When polar orthorhombic (Pca21) ZrO2 with Ba on 3.12% of the cation sites and compensating vacancies on 1.56% of the O sites ((001) film at 0% biaxial strain, one quasi-random Zr31BaO63 cell, single domain, axis 1 the long one and 3 along the polarization as counted from fluorite) is calculated with DFT-LDA (remark: not checked against measurements), the piezoelectric constant d33,f of a clamped film (along its normal) is -5.18 pm/V. We ran r²SCAN with semicore states on an O atom (bonded to 2 In and 1 Ga at 1.84 to 2.17 Å) in a-InGaZnO (In:Ga:Zn = 2:2:1) (pristine, quenched model 4) (remark: such values missed their lab check; a learned potential made the glass) and found that its quadrupole coupling C_Q of ¹⁷O is 4.39 MHz. When the etch step (*N)SiF3 + CHF3(g) → *N(CHF2) + SiF4(g) (CHF3 breaking the last Si-N back bond; once the site has reacted with 2 HF) on β-Si3N4(0001) (θ_F = 6.0 nm⁻², θ_NH = 6.0 nm⁻²) (A = 1.50 nm² per surface cell) is calculated with ωB97M-V//r²SCAN+rVV10 with a CCSD(T) cluster correction (remark: not checked against measurements; a better way to the gas may need less), the desorption energy of the gaseous product is 0.33 eV. When a H interstitial (H_i) in Rh (at the global minimum of its migration energy profile) is calculated with RPBE (remark: the same calculation in PBEsol missed its lab check), the relaxation volume is 2.5 Å³.